Calculated properties

- Pd2AgGa, (110)-oriented film, about 8 Å thick, with Cd for the outermost Ag: hybrid DFT (HSE06) vacuum work function 4.37 eV
- MnFe4PtNi4(110) slab (P4mm), 3.6 Å film: DFT (r2SCAN) magnetization M 2.03 μB per atom
- HfNi2ZnAl4 (I4/mmm), Ti substituting for Hf, 1 in 4: DFT (r2SCAN) electronic density of states near the Fermi level (within about 0.4 eV) 0.376 states/eV per atom
- Ta3CrAl2C2 (P3m1), Al(Ta)^{0} center (site 3 of 3), 32-atom cell: DFT (r2SCAN) electronic density of states near the Fermi level (within about 0.4 eV) 0.407 states/eV per atom
- TaVSi2As2 (P4mm): DFT (r2SCAN) electronic density of states near the Fermi level (within about 0.4 eV) 0.247 states/eV per atom
- Al4NPAs2 (Pmm2), V(As)^{0} center, 32-atom cell: hybrid DFT (HSE06) electronic density of states near the Fermi level (within about 0.4 eV) 0.094 states/eV per atom
- C15 TiCr2, Lu(Ti) center, 1 in 8: DFT (r2SCAN) electronic density of states near the Fermi level (within about 0.4 eV) 0.692 states/eV per atom
- HfTa2AlC2 (P6_3/mmc), Ti(Hf) center, 25% Ti: DFT (r2SCAN) electronic density of states near the Fermi level (within about 0.4 eV) 0.263 states/eV per atom
- Be2HgZnTe4 (P3m1): HISS theoretical Eg (direct) 1.843 eV, mh* (harmonic average over directions) 0.315 mₑ
- Ni2GaSi (P4/mmm), Co(Ni) center, 1 in 16: SOGGA (remark: doubtful: it includes the strain energy of another functional's geometry) substitutional energy -0.06 eV
- InGa7As2Sb6 (P1), V(Ga)^{0} center (site 1 of 7), 32-atom cell, from the pure elements: DFT-PBEsol (remark: doubtful) formation energy E_f 2.03 eV
- KGdS2 (R-3m): DFT (r2SCAN) maximum local spin moment 6.766 μ_B
- ScAg4 (I4/m), (110) surface, 13.8 Å film: r2SCAN+SOC theoretical bandgap 0.00 eV
- NiCu8 (I4/mmm): PET-OMat-S (machine-learned potential) polycrystalline shear modulus in the Voigt-Reuss-Hill approximation 54.38 GPa, E_VRH 145.6 GPa, C11 243.9 GPa, C12 77.05 GPa, C13 131.5 GPa, C33 188.8 GPa
- Zr3Pt2PdZn3 (P31m), N(i)^{0} center, 27-atom cell, from the pure elements: hybrid DFT (HSE06) (remark: doubtful: it includes the strain energy of another functional's geometry) formation energy E_f -0.42 eV
- MgTiPt6 (P4/mmm), Nb(Ti) center, 1 in 4: DFT (r2SCAN) electronic density of states near the Fermi level (within about 0.4 eV) 0.537 states/eV per atom